First-principles data

RhSi (P2$_1$/c), under uniaxial strain of -1.2% in the [001] direction
functional: PBE
remark: doubtful: the average over energy may be far from the value at the Fermi level itself, and can even change the other way
electronic DOS in a window of about ±0.2 eV centered on the Fermi energy: 0.089 states/eV per atom

Ta6AlSb (Pm-3)
functional: rSCAN
formation energy: -0.1 eV per atom

BaSrIrO$_4$ (I4mm), -4.5% [100] uniaxial strain, lateral dimensions fixed
functional: PBE
electronic DOS in a window of about ±0.2 eV centered on the Fermi energy: 0.360 states/eV per atom
uniaxial tensile stress (negative in compression): -9.934 GPa

Pt$_4$S$_4$SeTe$_3$ (R3m)
functional: rSCAN
remark: doubtful: it includes the strain energy of another functional's geometry
formation energy: -0.4 eV per atom